{"formula": "HfI2Br2", "sg": "P2/c, no. 13", "xc": "r2SCAN+rVV10 shifted to the HSE06 gap", "onset of direct absorption at 1 per μm [eV]": 3.36, "calculated onset above band gap [eV]": 0.14, "onset of direct absorption at 10 per μm [eV]": 3.77, "direct absorption at 589 nm [per μm]": 0.00, "efficiency of an ideal solar cell 0.5 μm thick by direct absorption [%]": 1.8}